We ran hybrid DFT (HSE06) on the lanthanum-vacancy pair (La$_{Zr}$–V$_{O}$) in baddeleyite (zirconium oxide) (charge 0, spin 1/2, on the O site with 3 Zr at a mean 2.09 Å, about C1 symmetry, nucleus: Zr with 7 O at 2.04 to 2.29 Å, 3.46 Å from the atom with the most spin) (remark: hardly checked against measurements for such a metal; the orbital term is left out, and may be large; the isotropic part lacks core polarization) and found that its axial ⁹¹Zr hyperfine coupling b (A∥ = a + 2b) is -0.66 MHz.